bare a-HfO2 slab, reaction Hf* + 2 BCl3(g) → [2 B in Hf's place, with 2 Cl adsorbed]* + HfCl4(g) at a top Hf atom (originally bonded to 5 O), 1.19 nm² cell by rev-vdW-DF2//r2SCAN+rVV10 (remark: not checked against measurements; one patch of a glass that a learned potential made) -> reaction energy of the conversion -4.00 eV
bare bixbyite In2O3(111), reaction In* + GeCl4(g) → [1 Ge in In's place, with 1 Cl adsorbed]* + InCl3(g) at a top In atom (originally bonded to 5 O), 1.78 nm² cell by RPBE//r2SCAN+rVV10 (remark: not checked against measurements) -> reaction energy of the conversion -0.74 eV